First-principles data

With DFT (r2SCAN), we obtain for Mn5LiN6 in C2/m a G-modulus of 130 GPa and a tensile modulus of 323 GPa.
With r2SCAN+U, we obtain for CaMgMnO4 in Pmc21 a G-modulus of 106 GPa and a tensile modulus of 263 GPa.
With DFT (r2SCAN), we obtain for Pb3Pd5 in P2/c a G-modulus of 24 GPa and a tensile modulus of 67 GPa.
Calculations on Ga3Na3Te2O12 in Ia-3d with DFT (PBEsol) yield a G-modulus of 58 GPa and a tensile modulus of 148 GPa.
With DFT (r2SCAN), we obtain for NiTe in Cmcm a G-modulus of 33 GPa and a tensile modulus of 86 GPa.
With DFT (r2SCAN), we obtain for Al2AgO4 in P21/m a G-modulus of 55 GPa and a tensile modulus of 144 GPa.
With DFT (r2SCAN), we obtain for RuAl2 in I4/mmm a G-modulus of 139 GPa and a tensile modulus of 333 GPa.
Calculations on Ta2HfB2C2 in P-6m2 with DFT (r2SCAN) yield a G-modulus of 230 GPa and a tensile modulus of 550 GPa.
Calculations on CdCsAs in P63/mmc with DFT (r2SCAN) yield a G-modulus of 18 GPa and a tensile modulus of 43 GPa.
Calculations on ordered Mg0.25Cd0.25Zn0.5BeTe2 in P1 with DFT (r2SCAN) yield a G-modulus of 27 GPa and a tensile modulus of 69 GPa.
Calculations on InZn3AuPd3 in R3m with DFT (r2SCAN) yield a G-modulus of 27 GPa and a tensile modulus of 76 GPa.
With r2SCAN+rVV10, we obtain for SnZnLiSbO6 in R3 a G-modulus of 42 GPa and a tensile modulus of 115 GPa.